First-principles data

compound	case	functional	remark	Be 1s binding energy shift with respect to the pristine bulk [eV]	initial-state component of the beryllium 1s XPS chemical shift, referenced to the defect-free host [eV]	final-state contribution to the Be 1s core-level shift relative to the perfect crystal [eV]
bromellite (BeO)	beryllium–oxygen divacancy, charge -2, atom: Be with 4 O at 1.54 to 1.71 Å, 2.6 Å from the defect	r2SCAN ΔSCF	such values missed their lab check, which had only other elements	-1.60	-1.58	-0.02